Simulation summary

the gas-phase dissociative electron attachment e⁻ + Hnacnac → nacnac + H⁻, parent molecule: N,N'-dimethyl-2,4-pentanediimine (enamine), nacnac: the neutral radical of the N,N'-dimethyl-2,4-pentanediiminato ligand
functional: ωB97M-V//ωB97X-D3(BJ)
remark: not checked against measurements
thermochemical reaction threshold ΔE(0 K): 3.10 eV

thermal ALD of NiSi on Ni/Si-terminated NiSi(111) using Ni(CO)4, SiHCl3 and H2 in sequence, doses: 10 Pa for 2 s then 100 Pa for 10 s then 100 Pa for 10 s, with 5 s purges
functional: a mean-field microkinetic model on r2SCAN+rVV10//rev-vdW-DF2 (worse than guessing on published processes)
remark: this model missed its lab check; growth from the precursor alone may be false; the model has no sink for the precursor's carbon, so any that stays limits growth; no growth of NiSi, with solid C favoured; that may be false, as this functional puts deposition too far uphill; not yet steady
net areal density of Ni atoms added per cycle at 200 °C: 0.00 atoms/nm²
net areal density of Si atoms added per cycle at 200 °C: 0.00 atoms/nm²

Heusler GeLiPd2, r²SCAN geometry
functional: HSE06
remark: the lattice has imaginary phonons at 295 K in one or more functionals
ρ₀λ product (constant mean free path approximation): 7.83 ×10⁻¹⁶ Ω m²

clean Co(0001), ordered monolayer of the phosphonic acid C6H7O3P (R-PO(OH)2 → RPO3* + H2, R = phenyl), packing density 4.76 molecules/nm², 2 per supercell
functional: rev-vdW-DF2
remark: not checked against measurements; uncertain by about 0.2 μB
ΔM_spin of the FM slab upon adsorption: 0.5 μB per molecule

antiparallel HfS2 bilayer at the midpoint of the sliding path from AbC AcB to AbC BaC, biaxial strain of +4%, stacking sequence read from the bottom up, capital letters denote anions
functional: rev-vdW-DF2
remark: not checked against measurements; sensitive to the choice of valence shells
E − E(AbC AcB): 12.93 meV per unit cell
interlayer gap Δz between the interfacial atomic planes: 3.125 Å

clean Cu(111), C atom (bonded to 3 H and Si; one of 2 alike) of intact adsorbed SiMe2(NMe2)2, adsorbed at a surface density of 1.14 × 10¹⁴ per cm²
functional: r2SCAN ΔSCF on r2SCAN+rVV10 geometries
remark: its lab check passed, but had no case like this; the hole is probably overscreened in this small cell
C 1s binding energy (referenced to the Fermi level, calibrated to one measured line): 284.73 eV

polar orthorhombic (Pca21) ZrO2 with La on 6.25% of the cation sites and compensating vacancies on 1.56% of the O sites, (001)-oriented film at -3% biaxial strain, single Zr30La2O63 special quasirandom structure
functional: HSE06 on r2SCAN+rVV10 geometries
remark: not checked against measurements
calculated bandgap (counting any defect levels): 5.11 eV

gas-phase dissociative electron attachment e⁻ + MgH(NEtMe) → MgH + NEtMe⁻
functional: r2SCAN-D4//ωB97X-D3(BJ)
remark: not checked against measurements
thermochemical reaction threshold ΔE(0 K): 2.20 eV

elementary step Al(C2H5)I2* + * → AlI2* + C2H5* on Al-terminated Al3Ti(110)
functional: harmonic transition-state theory on RPBE//rev-vdW-DF2
log10 of the forward rate constant in s⁻¹ at 200 °C: 8.3
log10 of the forward rate constant in s⁻¹ at 300 °C: 9.0
log10 of the forward rate constant in s⁻¹ at 400 °C: 9.5
log10 of the reverse rate constant in s⁻¹ at 300 °C, per site at unit coverages: 9.1
log10 of the reaction probability per gas-surface collision at 300 °C: -1.1

(010) 180° DW in polar Pca21-phase Hf0.750Ti0.250O2, inverted tetragonal order, polar layers lined up across the wall, wall region of Pbca type, single disorder realization, 168 sites
functional: LDA on r2SCAN+rVV10 geometries
remark: not checked against measurements
domain-wall energy: -17 mJ/m²
mean barrier for the wall to move one step, held flat (with oxygen crossing the cation plane): 205 mJ/m²

an isolated pair of neutral Ar and Hg atoms, lowest electronic state found, relative to the separate atoms
functional: scalar-relativistic MP2
remark: not checked against measurements
pair interaction energy at an interatomic distance of 2.8 Å: 0.305 eV
pair interaction energy at an interatomic distance of 3 Å: 0.129 eV
pair interaction energy at an interatomic distance of 3.25 Å: 0.024 eV
pair interaction energy at an interatomic distance of 3.5 Å: -0.016 eV

polar orthorhombic (space group No. 29) HfO2 co-substituted with Al (6.25% of cation sites) and Y (6.25% of cation sites) plus compensating O-site vacancies (3.12% of O sites), unstressed, disorder represented by a single Hf28Al2Y2O62 quasirandom cell
functional: r2SCAN+rVV10
remark: the polar phase is strongly distorted
Al effective coordination number: 4.6
mean bond distance of Al to its bonded neighbours: 1.864 Å
Hf effective coordination number: 6.5
mean bond distance of Hf to its bonded neighbours: 2.123 Å
Y effective coordination number: 6.8
mean bond distance of Y to its bonded neighbours: 2.296 Å

clean Ru(0001), reaction Ta(NtBu)(NMe2)3 → Ta(NMe2)3* + NtBu* (Ta(NtBu)(NMe2)3 = (tert-butylimido)tris(dimethylamido)tantalum), simulation cell cross-section 1.01 nm²
functional: optB88-vdW//r2SCAN+rVV10
remark: not checked against measurements
adsorbed-product state energy with respect to the isolated reactants: -3.16 eV

amorphous In-Zn oxide (In:Zn = 1:1), O atom (bonded to 1 In and 3 Zn; 3.27 Å from the defect) at an O vacancy (charge +2; the missing O was bonded to 2 In and 2 Zn; nearest metals Zn at 2.1 Å, In at 2.3 Å, In at 2.5 Å, Zn at 3.0 Å and Zn at 3.1 Å)
functional: LAK on r2SCAN geometries
remark: such values missed their lab check; a learned potential made the glass
nuclear quadrupole coupling constant C_Q of ¹⁷O: 2.71 MHz

non-crystalline ZrF4, reaction Zr* + 4 F* + CH4(g) → Zr vacancy + ZrF3(CH3)(g) + HF(g) at a top Zr atom (originally bonded to 6 F), 1.39 nm^2 surface supercell
functional: ωB97M-V//r2SCAN+rVV10
remark: r2SCAN+rVV10 missed its lab check on which materials etch; one site of one small amorphous model
net reaction energy per atom removed: 5.30 eV

gas-phase DEA pathway of AsH(SiH3) with AsH⁻ as the ionic fragment and SiH3 as the neutral fragment
functional: PBE0-D3(BJ)//ωB97X-D3(BJ)
remark: not checked against measurements
thermochemical reaction threshold ΔE(0 K): 1.57 eV